DFT results

| compound | symmetry | functional | worst-axis resistivity scaling figure of merit ρ$_0$ × λ [×10⁻¹⁶ Ω m²] |
|---|---|---|---|
| tetragonal SrCa$_2$LaCu | No. 123 | r2SCAN | 24.9 |
| orthorhombic Nb$_{12}$Sn$_3$Te | No. 47 | r2SCAN | 18.6 |